At the r2SCAN+rVV10 level, one Sr atom on free-standing pristine monolayer 1T-HfS2 (remark: this method missed its lab check; may not be converged) shows a transition-state energy for penetration relative to the free atom of 2.55 eV and an energy of the penetration transition state referenced to bulk Sr of 4.53 eV.
At the RPBE on r2SCAN+rVV10 geometries level, single Hf atom on freestanding 1T-HfSe₂ monolayer with one Se vacancy in the top Se layer (remark: the same calculation in r2SCAN+rVV10 missed its lab check; may not be converged) shows a transition-state energy for penetration relative to the free atom of -2.49 eV and an energy of the penetration transition state referenced to the adatom on the pristine sheet of 1.51 eV.
According to HSE06+rVV10 on r2SCAN+rVV10 geometries, single V atom on freestanding 1H-MoTe₂ monolayer with one Te vacancy in the top Te layer (remark: the same calculation in r2SCAN+rVV10 missed its lab check; the top is a crossing of two electronic states) has a transition-state energy for penetration relative to the free atom of -2.33 eV and an energy of the penetration transition state referenced to the adatom on the pristine sheet of -0.68 eV.
At the rev-vdW-DF2 on r2SCAN+rVV10 geometries level, one W atom on free-standing pristine hexagonal bilayer SiO2 (remark: the same calculation in r2SCAN+rVV10 missed its lab check; the top is a crossing of two electronic states) shows a transition-state energy for penetration relative to the free atom of 0.78 eV.
At the rev-vdW-DF2 on r2SCAN+rVV10 geometries level, single Mg atom on freestanding 1H-MoTe₂ monolayer with an Te divacancy formed by removing the top and bottom Te atoms of one column (remark: the same calculation in r2SCAN+rVV10 missed its lab check; may not be converged) shows a transition-state energy for penetration relative to the free atom of -0.19 eV and an energy of the penetration transition state referenced to the adatom on the pristine sheet of 0.09 eV.
At the r2SCAN+rVV10 level, one Se atom on free-standing monolayer 1H-WSe2 with two Se vacancies, one in each face and as close as they can be (remark: r2SCAN+rVV10 missed the one such barrier measured; bonds of the sheet break open; changing places with one of the sheet's atoms may be far easier) shows a transition-state energy for permeation relative to the free atom of -2.40 eV and a penetration TS energy referenced to an adatom on the defect-free sheet of -1.14 eV.
According to r2SCAN+rVV10, one Si atom on free-standing graphene with a six-atom hole (one ring) whose 6 rim atoms each carry one F (remark: r2SCAN+rVV10 missed the one such barrier measured) has a transition-state energy for permeation relative to the free atom of -0.94 eV and a penetration TS energy referenced to an adatom on the defect-free sheet of -0.38 eV.
According to r2SCAN+rVV10, one Cl atom on free-standing 1H-MoS₂ monolayer doped with one O on an upper-face S site (remark: r2SCAN+rVV10 missed the one such barrier measured; bonds of the sheet break open; new bonds form within the sheet) has a transition-state energy for permeation relative to the free atom of 6.43 eV, a transition-state energy for passing through the sheet, relative to ½ Cl₂ of 7.72 eV and a penetration TS energy referenced to an adatom on the defect-free sheet of 7.25 eV.